First-principles data

Compound & Space group & Functional & States at the Fermi level [per eV per atom] \\
\hline
intermetallic Nb$_{2}$PtAu & I4/mmm, #139 & r²SCAN & 0.60 \\